Calculations on an O atom (in GeH3O3; bonded to 2 O) of the adsorbed product of the step O-GeH3* + O3 → O-GeH2(OOOH)* (earlier: Ge2H6 binds at O-H and loses GeH3 as GeH4; GeH3 = germyl) on OH-terminated α-cristobalite SiO2(101) bearing 4.9 single Si–OH groups per square nanometer (adsorption density 0.61 nm⁻²) with r²SCAN ΔSCF on r²SCAN+rVV10 geometries (remark: not checked against measurements; the product may have lower forms) yield an initial-state part of the O 1s shift (relative to O bonded to 2 O in gaseous O3) of -4.51 eV.